Calculated properties

With r2SCAN+D3(BJ), we obtain for Nb2PtSe6 in C2/m, No. 12 (+0.8% (010) biaxial strain) a lattice parameter a of 12.64 angstrom, a cell length b of 3.375 angstrom, a unit-cell parameter c of 10.51 angstrom, a ρ_calc of 7.078 g/cm3, an average nearest-neighbor distance ⟨dNN⟩ of 2.528 angstrom and a minimum distance from Se to its nearest neighbors of 2.453 angstrom.